Simulation summary

- Al3W3Mo2 in Cmm2: r²SCAN near-Fermi-level density of states (DOS, window half-width ≈ 0.2 eV) 0.424 states/eV per atom
- Mo3Pd in Pm-3n: HSE06 ΔHf 0.14 eV atom⁻¹
- V2ReS6 in Cm: vdW-DF-cx near-Fermi-level density of states (DOS, window half-width ≈ 0.2 eV) 0.432 states/eV per atom
- GeSi2 in P-3m1, +1.2% biaxial strain in the (0001) plane: HSE06 a 3.927 angstrom, c-axis lattice parameter 19.17 angstrom, crystallographic density Dx 3.342 g cm⁻³, nearest-neighbor distance averaged over all atoms 2.385 angstrom, min. Ge–1NN distance 2.406 angstrom, distance from Ge to its farthest first-shell neighbor 2.466 angstrom
- AlPS2Se2 in P1: HSE06 lowest optical phonon frequency at Γ (imaginary shown as negative) 72.58 cm⁻¹
- RaAg2SiTe4 in I222: mBEEF computed lowest direct bandgap 0.382 eV
- Co2Pd7 in P-31m: r²SCAN near-Fermi-level density of states (DOS, window half-width ≈ 0.2 eV) 0.829 states/eV per atom, DOS spin polarization near EF -60.87 %, largest on-site spin moment 2.217 μB
- AgNi8In3 in R3m, +1.5% biaxial strain in the (10-10) plane: r²SCAN c-axis lattice parameter 24.05 angstrom, crystallographic density Dx 9.451 g cm⁻³, nearest-neighbor distance averaged over all atoms 2.521 angstrom, min. Ni–1NN distance 2.384 angstrom, distance from Ni to its farthest first-shell neighbor 2.472 angstrom, lattice strain perpendicular to the (10-10) planes -1.709 %
- Ni5Sn in Cmmm: OFR2 near-Fermi-level density of states (DOS, window half-width ≈ 0.2 eV) 1.412 states/eV per atom
- RaCrS2 in P4/nmm, spins ferromagnetic: PBEsol magnetic moment per atom 0.99 μ_B/atom
- Cu3Au-type Pt3In, +0.8% uniaxial strain along [110]: r²SCAN crystallographic density Dx 17.87 g cm⁻³, nearest-neighbor distance averaged over all atoms 2.838 angstrom, min. Pt–1NN distance 2.838 angstrom, distance from Pt to its farthest first-shell neighbor 2.865 angstrom, mean transverse normal strain -0.278 %; vs experiment: unstrained Pt3In (yixunite, Pm-3m): density = 18.33 g/cm³
- Ta6O in C2/m: r²SCAN θD from elastic constants 328.1 K
- Cd3Pb2Se4Te in R3m: PBEsol cell volume per atom 33.1 A^3/atom
- AlNi in C2/m: HSE06 near-Fermi-level density of states (DOS, window half-width ≈ 0.2 eV) 0.267 states/eV per atom
- Ga5Al2N5Sb2 in R3m: MACE-MPA-0 (machine-learned potential) C44 6.97 GPa, isotropic Poisson ratio (VRH) 0.359
- Mn3Ta5 in P4/mmm: r²SCAN cell volume per atom 15.2 A^3/atom
- NbW in Cmmm: MS2 cell volume per atom 16.6 A^3/atom
- Mg2ZnO3 in P-3m1: MACE-MPA-0 (machine-learned potential) ΔHf -2.37 eV atom⁻¹
- NbSiC2 in P3m1: PBEsol ΔHf 0.10 eV atom⁻¹
- Hf2Ni2GaBi in P-4m2: CAM-B3LYP computed lowest direct bandgap 2.455 eV
- ZrMnO4 in P2_1/c, at 6 GPa: AK13 largest on-site spin moment 2.884 μB
- wurtzite indium nitride: HSE06 computed lowest direct bandgap 0.730 eV; vs experiment: band gap = 0.7 eV (approximate)
- SrHgF4 in Cmcm: HSE06 ΔHf -2.67 eV atom⁻¹
- TiRh in P4/mmm, +4.5% shear strain between [100] and [001]: GW (G0W0 from PBE) computed band gap 0.00 eV; vs experiment: unstrained TiRh (phase not stated): band gap = 0 eV (a metal, no gap)